DFT results

compound  symmetry  system  method  remark  result  lab value
Cu₂HgSnS₃Te  Cm  As_{S} (site 2 of 2), 1 in every 12 substituted  GGA-PBEsol  -  density of electronic states g(E) within roughly 0.4 eV on either side of the Fermi level 0.272 states/eV per atom  -
Cu₅Al₄  I4/mmm  Pd_{Cu} (next to 4 Al and 8 Cu), 1 in every 15 substituted  r²SCAN+rVV10  -  density of electronic states g(E) within roughly 0.4 eV on either side of the Fermi level 0.234 states/eV per atom  -
Zr₂CoSi  Pmc2₁  neutral V_{Si}, supercell size: 32 atoms, reference: pure elements  GGA-PBEsol  -  E_f 3.3 eV  -
La4PdPt3P2As2O4  Fmm2  -  GGA-PBEsol  -  calculated band-gap energy 0.0 eV  -
(101̄0)-oriented Sr₂CdO₃ surface  P3̄m1  15.4 Å thin film  DFT-LDA  doubtful: the cells may differ in a second way, such as a distortion that only some of them made, so their differences needn't come from the stated change  electron affinity (EA) 2.6 eV  -
PtS  P4₂/m  -  M11  -  calculated largest E_g near the Fermi energy 5.900 eV; calculated HOMO-LUMO energy gap ΔE_HL 5.900 eV  PtS (P42/mmc): optical gap = 0.8 eV (300 K, direct)
ullmannite-type IrSbSe  P213  -  TASK  -  calculated largest E_g near the Fermi energy 1.647 eV; calculated HOMO-LUMO energy gap ΔE_HL 1.647 eV  -
Ga₄Al₃As₄Sb₃  P1  Ge_{As} (site 3 of 4), 1 in every 8 substituted  HSE  -  calculated largest E_g near the Fermi energy 1.001 eV; calculated HOMO-LUMO energy gap ΔE_HL 0.000 eV  -
Ga₇AlN₅As₃  P1  C_{N} (site 3 of 5), 1 in every 10 substituted  r²SCAN  -  a-axis length 3.441 angstrom; cell length b 5.981 angstrom; lattice constant c 12.09 angstrom; average distance from the impurity site to the 4 nearest atoms 2.023 angstrom; relative variation of the volume per atom -0.611 %  -
Y₂AgZn₄Al₃  P4̄m2  -  optB88-vdW  doubtful  density of electronic states g(E) within roughly 0.4 eV on either side of the Fermi level 0.397 states/eV per atom  -
Ru₄Cu₃O₁₂  Im3̄  -  HISS  -  density of electronic states g(E) within roughly 0.4 eV on either side of the Fermi level 0.111 states/eV per atom  -
Sc₅Ge₂Te₂  Cmce  neutral V_{Sc} (14-fold site), 36 atoms/cell  r²SCAN  -  density of electronic states g(E) within roughly 0.4 eV on either side of the Fermi level 0.731 states/eV per atom  -
(100)-oriented Ba₂Cu₃O₅ surface  Cmmm  7.9 Å thin film  HSE  -  density of electronic states g(E) within roughly 0.2 eV on either side of the Fermi level 0.436 states/eV per atom  -
TiMnPtAl  F4̄3m  Ir_{Pt}, 1 in every 8 substituted  HSE  -  calculated largest E_g near the Fermi energy 0.658 eV; calculated HOMO-LUMO energy gap ΔE_HL 0.658 eV; net spin magnetic moment per cell 5 μB; maximum atom-resolved spin moment 4.314 μB  -
La2Sb  Pnma  (110) surface, 8.1 Å film  HSE  -  electron work function 2.9 eV  -
BiVO4  Pbcn  (010) surface, 11.9 Å film  HSE  -  average nearest-neighbor distance 1.795 angstrom; slab thickness d between the centres of the outermost atoms 10.62 angstrom; separation of the closest pair of atoms 1.630 angstrom  -
pyrite-type PdSe₂  -  -  GGA-PBEsol  -  a-axis length 6.151 angstrom; density 7.545 g/cm³; average nearest-neighbor distance 2.489 angstrom; mean interatomic distance between palladium and its 6 nearest neighbouring atoms 2.571 angstrom  PdSe2 (distorted pyrite-type orthorhombic, Pbca): density = 6.77 g/cm³
TaNbMoCr  F-43m  Ag substituting for Mo, 1 in 8  r²SCAN  -  a-axis length 6.321 angstrom; average distance from the impurity site to the 8 nearest atoms 2.780 angstrom; relative variation of the volume per atom 0.428 %  -
CaThI₆  C2/m  -  MACE-MPA-0+D3(BJ) (machine-learned potential)  -  Hill shear modulus 8.70 GPa; Hill-averaged Young's modulus 21.69 GPa; ν_H 0.247  -
ScVCr₂O₆  R3  Mg_{Cr} (site 1 of 2), 1 in every 8 substituted  HISS  doubtful  calculated largest E_g near the Fermi energy 1.570 eV  -
Au₈Cu₄Bi  C2/m  neutral Bi_{Au} (site 2 of 4), 26 atoms/cell  r²SCAN+SOC  -  density of electronic states g(E) within roughly 0.4 eV on either side of the Fermi level 0.346 states/eV per atom  -
Sc2PdAu  P4/mmm  -  r²SCAN  -  cell volume per atom 19 Å3/atom  -
ScTiIr  P31m  neutral V_{Sc}, supercell size: 27 atoms, reference: pure elements  HSE  doubtful: it includes the strain energy of another functional's geometry  E_f 3.9 eV  -
ScNbGe  -  (001)-oriented slab, approximately 7 Å thick, indexed in the ordered unit cell, with La on the outermost Sc sites  HSE  -  electron work function 2.6 eV  -